Relaxed structures from a DFT study of interstitial O near the interface of monoclinic HfO2(001) on amorphous SiO2

They can include metastable forms and reference structures, such as a clean host or a free molecule. Learned potentials proposed many of the starting structures, and made any amorphous part.

A periodic cell (Hf100O357Si78, charge +1, net moment 1 μB), relaxed in HSE06:
535
Lattice="11.5873 11.5557 0 -11.3424 11.5557 0 0 0 26.6217" pbc="T T T"
O -0.967 1.836 0.107
O 0.535 4.083 0.053
O 2.886 8.645 0.092
O -3.524 8.846 0.107
O 7.946 8.848 0.114
O -8.013 11.325 0.096
O 3.452 11.321 0.099
O -0.849 13.386 0.103
O 0.647 15.635 0.053
O 3.003 20.199 0.089
O 1.197 6.733 0.222
O 1.305 18.29 0.217
O -5.204 15.709 0.31
O 6.267 15.704 0.308
O -1.822 5.289 0.539
O 0.593 9.304 0.515
O -8.562 13.855 0.512
O 2.899 13.851 0.516
O -1.702 16.849 0.544
O 0.714 20.861 0.507
O -3.887 11.821 0.616
O 7.581 11.82 0.62
O 5.473 7.02 0.747
Hf -5.777 11.412 0.671
Hf 5.692 11.408 0.67
O -6.009 7.017 0.755
Hf 3.564 6.785 0.926
Hf 3.669 18.339 0.943
Hf -1.467 9.018 0.969
Hf -1.341 20.575 0.972
Hf 0.784 2.235 1.222
Hf -3.718 4.492 1.242
Hf 0.902 13.79 1.219
Hf -3.6 16.053 1.243
Hf -2.223 12.355 1.404
Hf 9.246 12.352 1.406
Hf 4.838 14.749 1.39
Hf -6.629 14.751 1.387
Hf -9.062 10.1 1.549
Hf 0.131 5.587 1.588
Hf 2.405 10.098 1.554
Hf 0.249 17.144 1.586
Hf -4.648 8 1.671
Hf 6.824 8.002 1.679
O 3.609 4.915 1.763
O -10.15 11.874 1.782
O 1.313 11.871 1.781
O 8.428 14.248 1.816
O -3.04 14.252 1.813
O 3.731 16.461 1.761
O -5.62 9.737 1.883
O 5.846 9.736 1.887
O -0.836 7.355 2.005
O -0.713 18.914 2.01
O -1.344 10.698 2.397
O 10.124 10.697 2.4
O -5.879 13.012 2.362
O 5.589 13.008 2.366
O 0.906 3.776 2.547
O -3.725 6.172 2.459
O 1.025 15.334 2.542
O -3.601 17.728 2.466
O -8.186 8.36 2.565
O 3.28 8.353 2.569
O -0.646 1.75 2.742
O -2.852 8.674 2.712
O 8.615 8.674 2.724
O -0.526 13.306 2.737
O 1.658 6.268 2.848
O -7.618 10.966 2.79
O 3.846 10.961 2.794
O -5.046 15.584 2.827
O 6.421 15.58 2.824
O 1.791 17.828 2.829
O -1.139 5.12 3.236
O -7.808 14.413 3.226
O 3.659 14.41 3.228
O -1.016 16.679 3.237
O 1.244 9.738 3.274
O -3.206 12.122 3.28
O 8.263 12.119 3.286
O 1.364 21.296 3.269
O -5.58 7.587 3.487
O 5.882 7.584 3.489
Hf 0.332 11.558 3.647
Hf 2.62 4.624 3.697
Hf -1.975 6.972 3.7
Hf -6.636 9.353 3.741
Hf 4.83 9.35 3.746
Hf -11.131 11.558 3.652
Hf -4.204 13.854 3.683
Hf 7.261 13.85 3.683
Hf 2.737 16.176 3.693
Hf -1.851 18.529 3.709
Hf -7.378 12.614 4.028
Hf 4.087 12.611 4.028
Hf 1.766 7.935 4.131
Hf -2.807 10.306 4.089
Hf 8.662 10.307 4.099
Hf 1.885 19.491 4.127
Hf -0.609 3.356 4.156
Hf -5.156 5.694 4.167
Hf -0.492 14.914 4.153
Hf -5.03 17.251 4.174
O 2.051 12.349 4.411
O -9.412 12.351 4.416
O -2.612 3.042 4.51
O 4.318 5.393 4.489
O -4.817 10.038 4.456
O 6.65 10.034 4.462
O -2.496 14.6 4.51
O 4.437 16.951 4.477
O -0.245 7.567 4.565
O -0.122 19.12 4.572
O -0.928 10.555 5.043
O 10.539 10.561 5.049
O -5.489 12.88 5.035
O 5.978 12.876 5.037
O 1.304 3.643 5.11
O -3.255 5.936 5.113
O 1.419 15.197 5.101
O -3.132 17.493 5.12
O -7.83 8.256 5.155
O 3.639 8.254 5.164
O -0.315 1.473 5.344
O -0.198 13.026 5.333
O 2.067 6.078 5.434
O -2.522 8.392 5.355
O -7.092 10.726 5.35
O 4.373 10.722 5.354
O -4.747 15.341 5.39
O 6.722 15.337 5.384
O 2.182 17.635 5.415
O -2.394 19.945 5.378
O 1.359 8.975 5.926
O -3.19 11.31 5.917
O 8.276 11.303 5.931
O -7.753 13.611 5.903
O 3.71 13.603 5.899
O 1.48 20.534 5.919
O -0.967 4.386 5.964
O -5.516 6.601 6.042
O -0.853 15.944 5.957
O 5.953 6.599 6.053
Hf 1.59 1.743 6.285
Hf -2.986 4.059 6.335
Hf -0.621 8.638 6.321
Hf -5.188 10.973 6.286
Hf 6.277 10.965 6.294
Hf 1.709 13.299 6.277
Hf -2.868 15.622 6.343
Hf -0.494 20.182 6.341
Hf 3.931 6.362 6.381
Hf 4.044 17.916 6.368
Hf -8.366 9.661 6.738
Hf 3.104 9.659 6.745
Hf -1.447 11.99 6.7
Hf 10.021 11.983 6.711
Hf -6.035 14.317 6.717
Hf 5.431 14.308 6.71
Hf 0.781 5.056 6.784
Hf -3.773 7.357 6.771
Hf 0.885 16.628 6.783
Hf -3.646 18.91 6.791
O 2.128 11.447 7.04
O -9.339 11.452 7.044
O -4.75 9.136 7.102
O 6.709 9.127 7.108
O -2.381 13.803 7.136
O 9.087 13.8 7.139
O 4.478 16.09 7.134
O 4.354 4.539 7.157
O -0.14 6.859 7.224
O -0.035 18.418 7.24
O -0.596 10.294 7.636
O -0.472 21.843 7.648
O 1.645 3.355 7.731
O -5.147 12.616 7.66
O 6.327 12.61 7.661
O 1.761 14.916 7.709
O -2.898 5.66 7.761
O -7.473 7.966 7.759
O 3.993 7.961 7.772
O -2.78 17.218 7.774
O -6.684 10.523 7.933
O 4.78 10.522 7.934
O 0.217 12.853 7.944
O 0.093 1.302 7.963
O -2.108 8.205 7.996
O -4.334 15.19 7.997
O 7.132 15.18 7.99
O 2.563 17.476 8.037
O -1.993 19.755 8.04
O 2.443 5.915 8.071
O 2.011 9.305 8.527
O -2.535 11.648 8.509
O 8.953 11.654 8.532
O -7.077 13.991 8.544
O 4.39 13.985 8.53
O 2.123 20.863 8.507
O -0.319 4.708 8.63
O -0.197 16.267 8.618
O -4.811 7.036 8.657
O 6.658 7.038 8.687
Hf -5.809 8.81 8.927
Hf 5.663 8.809 8.94
Hf -10.385 11.118 8.872
Hf 1.084 11.123 8.865
Hf -3.444 13.439 8.898
Hf 8.025 13.434 8.901
Hf 3.313 4.205 8.988
Hf -1.218 6.517 9.002
Hf 3.424 15.757 8.959
Hf -1.121 18.07 9.069
Hf -2.089 9.854 9.324
Hf -6.642 12.155 9.283
Hf 4.821 12.157 9.281
Hf 0.141 2.892 9.39
Hf -4.401 5.206 9.404
Hf 9.377 9.838 9.359
Hf 0.267 14.454 9.369
Hf -4.255 16.766 9.439
Hf 2.596 19.114 9.442
Hf 2.485 7.556 9.455
O -4.069 9.499 9.743
O 7.39 9.544 9.728
O -8.642 11.817 9.666
O 2.825 11.819 9.66
O 5.194 16.439 9.841
O -1.852 2.492 9.888
O 0.513 7.103 9.938
O -1.717 13.991 9.874
O -6.269 16.463 9.877
O 0.641 18.66 9.924
O -0.213 10.127 10.187
O -0.09 21.698 10.205
O 1.982 3.219 10.342
O -4.755 12.386 10.255
O 6.707 12.414 10.256
O 2.128 14.731 10.303
O -2.526 5.452 10.405
O -7.059 7.738 10.377
O 4.411 7.733 10.396
O -2.394 16.931 10.398
O -6.32 10.22 10.514
O 5.137 10.227 10.512
O 0.582 12.546 10.538
O -4.022 14.848 10.531
O 7.454 14.875 10.549
O 0.457 1.001 10.552
O -1.789 7.952 10.644
O 2.94 17.15 10.633
O 2.801 5.585 10.697
O -1.654 19.467 10.741
O 2.104 8.789 11.149
O -2.494 10.924 11.134
O 8.97 10.955 11.145
O -7.027 13.181 11.061
O 4.437 13.179 11.067
O 2.224 20.383 11.111
O -0.237 3.857 11.324
O -0.103 15.425 11.253
O -4.794 6.153 11.429
Hf -9.021 12.753 11.525
Hf 2.438 12.768 11.519
O -4.634 17.674 11.537
Hf -2.284 3.642 11.616
Hf 4.709 5.915 11.65
Hf -4.398 10.428 11.608
Hf 7.063 10.453 11.602
Hf -2.137 15.186 11.586
Hf 4.795 17.474 11.604
Hf 0.133 8.262 11.713
Hf 0.233 19.79 11.719
Hf -0.71 11.541 11.819
Hf 10.758 11.523 11.837
Hf -5.211 13.738 11.793
Hf 6.242 13.753 11.8
Hf -7.618 9.452 11.892
Hf 3.862 9.465 11.904
Hf -3.017 7.048 12.035
Hf 1.66 16.14 12.037
Hf 1.544 4.594 12.062
O -8.432 11.133 12.344
O 3.011 11.129 12.324
O -3.945 8.706 12.407
O 7.514 8.757 12.38
Hf -2.931 18.588 12.404
O -6.326 15.405 12.508
O 5.135 15.418 12.493
O 1.581 18.409 12.574
O 1.406 6.831 12.671
O -0.42 9.851 12.697
O -0.326 21.384 12.711
O 2.566 2.873 12.821
O -1.702 13.192 12.791
O 9.761 13.226 12.8
O 2.665 14.444 12.842
O -4.129 12.204 12.871
O 7.329 12.219 12.879
O -2.397 5.12 13.039
O -7.466 7.689 12.989
O 3.997 7.706 13.007
O -3.726 14.606 13.035
O -1.115 7.178 13.102
O -5.998 10.48 13.086
O 5.451 10.51 13.079
O 0.824 12.21 13.139
O 7.741 14.614 13.055
O -2.008 16.495 13.096
O -10.643 12.205 13.151
O -0.855 18.611 13.183
O 3.28 5.392 13.299
O 3.401 16.929 13.275
Si -7.333 14.63 13.543
Si 4.115 14.671 13.546
O 0.001 4.993 13.555
Si 2.722 6.887 13.62
O -6.546 13.131 13.591
Si -3.089 13.241 13.638
O 4.909 13.161 13.595
Si 2.833 18.423 13.592
Si 8.371 13.241 13.651
O 0.58 16.317 13.657
Si -0.768 17.122 13.952
O 0.908 4.374 14.246
Si -1.572 5.964 14.183
Si -6.296 11.585 14.233
Si 5.161 11.612 14.232
O 1.608 9.812 14.278
O 1.729 21.371 14.269
O -3.234 18.506 14.387
Si -10.628 11.277 14.467
Si 0.845 11.283 14.453
O -2.944 6.838 14.675
O -0.661 11.025 15.05
O 2.323 7.41 15.1
O -7.531 11.043 15.074
O 10.794 11.025 15.054
O 3.925 11.057 15.064
O -7.472 15.02 15.059
O 4.006 15.051 15.067
O 2.423 18.956 15.065
O -3.135 13.22 15.259
O 8.325 13.226 15.272
O -5.19 11.785 15.378
O 6.265 11.799 15.381
Si 1.742 20.351 15.542
O -1.117 5.37 15.645
Si 1.631 8.805 15.561
O 8.976 9.13 15.608
O -0.938 16.911 15.553
O -9.815 11.955 15.715
O 1.648 11.965 15.706
O -2.48 9.191 15.783
Si -3.078 19.224 15.804
Si -3.064 7.7 16.043
O 0.082 8.655 15.994
O 0.199 20.215 15.977
Si -0.971 21.351 16.035
Si -1.04 9.843 16.091
Si -4.443 12.929 16.224
Si 7.015 12.931 16.238
Si -8.553 11.118 16.305
Si 2.914 11.137 16.302
O 6.805 7.835 16.45
O -5.339 14.279 16.414
O 6.122 14.282 16.433
O -4.588 7.755 16.505
Si -6.734 15.117 16.482
Si 4.728 15.123 16.497
O 4.766 5.144 16.739
O -8.992 9.589 16.678
O 2.474 9.612 16.691
O 4.914 16.7 16.771
O -2.257 18.457 17.002
Si -1.049 17.392 17.093
Si -1.111 5.827 17.211
O -2.243 6.985 17.253
O 10.288 10.381 17.52
O -7.785 14.512 17.533
O 3.662 14.525 17.54
O 0.341 18.085 17.546
O 0.33 6.447 17.57
O -6.841 7.693 17.644
O -1.034 10.458 17.561
O -7.918 11.87 17.569
O 3.558 11.89 17.558
O 4.623 7.681 17.698
O -4.119 12.325 17.685
O 7.337 12.329 17.698
Si -5.343 8.298 17.823
Si 6.127 8.308 17.818
O -5.094 9.881 17.848
O 6.353 9.895 17.887
Si 4.37 17.69 17.934
Si 4.289 6.11 17.952
O 2.797 17.549 18.154
O -1.368 4.669 18.337
O 2.738 5.933 18.28
O -1.287 16.255 18.266
Si -8.233 13.232 18.393
Si 3.219 13.239 18.395
O 1.54 1.706 18.738
Si -4.391 11.069 18.699
Si 7.063 11.081 18.726
O 1.649 13.228 18.735
Si 1.368 17.934 18.776
Si 1.304 6.346 18.852
Si -1.336 10.625 19.126
Si 10.104 10.621 19.092
O 5.157 5.587 19.203
O -4.796 7.718 19.242
O 6.716 7.707 19.216
O 5.172 17.204 19.246
O -2.948 10.674 19.332
O 8.505 10.711 19.377
O 10.892 11.966 19.497
O 1.383 7.75 19.62
O -0.596 11.966 19.603
O 1.483 19.303 19.6
O -7.314 13.255 19.701
O 4.13 13.267 19.708
Si -0.58 15.961 19.731
Si -0.68 4.388 19.812
O 0.705 5.226 19.848
O 0.818 16.776 19.753
Si 0.443 1.47 19.91
O -0.674 9.391 19.941
O -5.466 11.359 19.864
O 5.984 11.379 19.884
Si 0.556 13.042 19.923
O -0.551 20.969 19.926
O -0.245 14.423 20.033
O -0.35 2.85 20.106
Si -5.287 6.43 20.086
Si 6.231 6.42 20.061
O -4.033 5.471 20.359
O -3.861 17.031 20.366
Si 0.776 8.933 20.509
O -9.592 10.126 20.466
O 1.852 10.154 20.478
Si 0.89 20.488 20.494
Si -6.462 12.319 20.692
Si 4.981 12.334 20.704
O -1.63 4.861 21.028
O -1.48 16.418 20.997
O -10.089 12.542 21.245
O 1.378 12.585 21.263
O -5.996 6.811 21.498
O 5.477 6.795 21.455
O -5.438 13.253 21.507
O 6 13.271 21.519
Si -3.114 5.018 21.609
Si -9.201 11.218 21.611
Si 2.246 11.246 21.624
O -7.596 11.524 21.571
O 3.852 11.539 21.587
Si -2.952 16.566 21.611
O -6.083 15.73 21.972
O 5.361 15.744 21.992
O 0.705 20.035 22.042
O 0.6 8.475 22.055
O -3.556 15.147 22.181
O 7.885 15.155 22.186
Si -5.057 14.544 22.377
Si 6.386 14.555 22.39
Si 5.052 5.678 22.545
Si 5.157 17.243 22.578
O -3.165 6.194 22.74
O -3.004 17.736 22.752
O -9.689 10.578 23.038
O 1.754 10.599 23.048
O 3.556 5.801 23.08
O 3.661 17.368 23.103
Si 0.775 9.326 23.417
Si 0.9 20.876 23.408
O -5.333 17.38 23.839
O -5.471 5.823 23.872
O -0.666 9.807 23.943
O -5.282 14.019 23.901
O 6.176 14.027 23.914
O -0.53 21.376 23.946
Si -4.085 6.601 24.024
Si -3.947 18.15 24.018
O -4.368 8.162 24.272
O 7.114 8.156 24.271
O -1.205 12.245 24.328
O 10.259 12.253 24.333
O -0.213 2.977 24.418
O 1.701 4.699 24.358
O -0.102 14.528 24.417
O 1.812 16.245 24.361
Si 3.22 5.171 24.541
O -3.169 10.391 24.482
O 8.304 10.388 24.485
O 1.343 8.393 24.604
O -7.814 12.978 24.587
O 3.648 12.975 24.592
Si 3.327 16.724 24.559
O 1.462 19.937 24.595
O -0.772 5.482 24.766
Si -1.645 10.751 24.792
Si 9.826 10.757 24.795
O -0.659 17.035 24.767
Si -6.538 13.98 24.893
Si 4.919 13.981 24.903
O -7.212 15.435 24.916
O 4.241 15.433 24.931
Si 0.333 4.356 25.066
Si 0.443 15.906 25.066
Si -0.367 1.608 25.209
Si -0.248 13.157 25.207
O -3.336 6.025 25.347
Si -4.186 9.417 25.293
Si 7.287 9.411 25.294
O -3.219 17.575 25.354
O 3.463 6.217 25.69
O -5.512 10.211 25.708
O 5.96 10.205 25.709
O -10.211 12.626 25.683
O 1.251 12.624 25.683
O 3.568 17.767 25.708
Si -1.785 6.201 25.79
Si -1.667 17.758 25.793
O -1.322 7.706 26.017
Si -8.576 12.649 25.981
Si 2.886 12.644 25.985
O -1.205 19.263 26.017
Si 1.387 8.211 26.2
Si 1.506 19.766 26.193
O -1.487 10.753 26.41
O 9.981 10.758 26.414
O -6.139 13.384 26.367
O 5.323 13.38 26.374
